Simulation summary

Task: estimate the HSE06 result for the (Sc_Si–Al_Si) defect complex in 4H-silicon carbide in P6_3mc, hexagonal (4H polytype, charge -1, spin 1/2, on the hexagonal site of Si and the quasi-cubic site of Si, about Cs symmetry, nucleus: Si with 4 C at 1.83 to 1.88 Å, 1.83 Å from the atom with the most spin, mean of 2 alike).
Answer: spin-up minus spin-down electron count in the atom's Voronoi cell 0.003 electrons, N_s↑ − N_s↓ in the atom's PAW sphere -0.003 electrons, p-orbital spin population in the atom's PAW sphere -0.008 electrons and atomic d spin population ρ_d (PAW sphere) 0.010 electrons

Task: estimate the r2SCAN on HSE06 geometries result for the (Si_Hf–Sc_Hf) defect complex in monoclinic hafnium oxide (charge -2, spin 1/2, about C1 symmetry, nucleus: Si with 3 O at 1.66 to 1.68 Å, part of the defect and with the most spin).
Answer: spin-up minus spin-down electron count in the atom's Voronoi cell 0.612 electrons

Task: estimate the r2SCAN on HSE06 geometries result for Hf on La's site next to interstitial O in hexagonal La2O3 in P-3m1 (charge 0, spin 1/2, about Cs symmetry, nucleus: La with 7 O at 2.28 to 2.78 Å, 5.49 Å from the atom with the most spin) (remark: this charge is never the stable one).
Answer: spin-up minus spin-down electron count in the atom's Voronoi cell 0.001 electrons

Q: What does HSE06 give for the (Se_As–N_As) defect complex in zinc-blende gallium arsenide (charge 0, spin 1/2, about Cs symmetry, nucleus: Ga with 4 As at 2.45 to 2.47 Å, 4.31 Å from the atom with the most spin, mean of 2 alike) (remark: this charge is never the stable one; the cell is far too small for this state)?
A: The spin-up minus spin-down electron count in the atom's Voronoi cell is 0.023 electrons, the N_s↑ − N_s↓ in the atom's PAW sphere is 0.012 electrons, the p-orbital spin population in the atom's PAW sphere is 0.007 electrons and the atomic d spin population ρ_d (PAW sphere) is 0.001 electrons.

Q: What does r2SCAN on HSE06 geometries give for Au on Si's site next to Sn on Si's site in diamond cubic Si in Fd-3m (charge 0, spin 1/2, about Cs symmetry, nucleus: Si with 3 Si at 2.32 to 2.36 Å and 1 Au at 2.36 Å, 4.13 Å from the atom with the most spin)?
A: The spin-up minus spin-down electron count in the atom's Voronoi cell is -0.006 electrons.

Q: What does PBEsol on HSE06 geometries give for the (Y_Zr–W_Hf) defect complex in HZO (HfZrO4) in Pc, monoclinic (polar orthorhombic phase, Hf and Zr in alternate (001) planes, charge -1, spin 1, about C1 symmetry, nucleus: Y with 8 O at 2.18 to 3.06 Å, part of the defect, 3.74 Å from the atom with the most spin)?
A: The spin-up minus spin-down electron count in the atom's Voronoi cell is 0.006 electrons.

Q: What does HSE06 give for the (Ta_Zr–Sr_Zr) defect complex in m-zirconia (charge 0, spin 1/2, about C1 symmetry, nucleus: Zr with 7 O at 2.04 to 2.31 Å, 3.91 Å from the atom with the most spin) (remark: this charge is never the stable one)?
A: The spin-up minus spin-down electron count in the atom's Voronoi cell is 0.006 electrons, the N_s↑ − N_s↓ in the atom's PAW sphere is 0.001 electrons, the p-orbital spin population in the atom's PAW sphere is 0.002 electrons and the atomic d spin population ρ_d (PAW sphere) is 0.002 electrons.

Q: What does DD-PBE0 on HSE06 geometries give for the (S_O–Al_Si) defect complex in α-quartz silica in P3_221, trigonal (charge 0, spin 1/2, about C1 symmetry, nucleus: Si with 3 O at 1.59 to 1.60 Å and 1 S at 2.12 Å, 2.12 Å from the atom with the most spin)?
A: The spin-up minus spin-down electron count in the atom's Voronoi cell is 0.007 electrons.

Task: estimate the PBEsol on HSE06 geometries result for the (H_i–In_Sn) defect complex in tetragonal rutile tin dioxide (charge +1, spin 1/2, about C1 symmetry, nucleus: Sn with 6 O at 2.00 to 2.17 Å, 2.17 Å from the atom with the most spin).
Answer: spin-up minus spin-down electron count in the atom's Voronoi cell -0.005 electrons

Task: estimate the HSE06 result for B on Si's site next to Ti on Si's site in β-Si3N4 in P63/m (charge 0, spin 1/2, about Cs symmetry, nucleus: Si with 4 N at 1.73 to 1.74 Å, 3.36 Å from the atom with the most spin, mean of 2 alike).
Answer: spin-up minus spin-down electron count in the atom's Voronoi cell 0.000 electrons, p-orbital spin population in the atom's PAW sphere -0.001 electrons and atomic d spin population ρ_d (PAW sphere) 0.001 electrons

Task: estimate the PBEsol on HSE06 geometries result for the (Va_Si–P_Si) defect complex in zircon-type ZrSiO4 (charge 0, spin 1/2, about Cs symmetry, nucleus: Si with 4 O at 1.62 to 1.64 Å, 3.38 Å from the atom with the most spin).
Answer: spin-up minus spin-down electron count in the atom's Voronoi cell 0.000 electrons

Q: What does r2SCAN on HSE06 geometries give for Au_Al in α-alumina in R-3c, rhombohedral (charge 0, spin 1, about C3 symmetry, nucleus: Au with 6 O at 2.06 to 2.16 Å, part of the defect and with the most spin)?
A: The spin-up minus spin-down electron count in the atom's Voronoi cell is 0.933 electrons.

Task: estimate the HSE06 result for the (Ti_Hf–Al_Si) defect complex in hafnon (hafnium silicate) (charge 0, spin 1/2, about Cs symmetry, nucleus: Si with 4 O at 1.63 Å, 3.19 Å from the atom with the most spin).
Answer: spin-up minus spin-down electron count in the atom's Voronoi cell -0.001 electrons

Q: What does DD-PBE0 on HSE06 geometries give for the (Ti_Al–Ga_Al) defect complex in w-aluminum nitride (charge 0, spin 1/2, about C1 symmetry, nucleus: Al with 4 N at 1.88 to 1.90 Å, 3.0 Å from the atom with the most spin)?
A: The spin-up minus spin-down electron count in the atom's Voronoi cell is 0.004 electrons.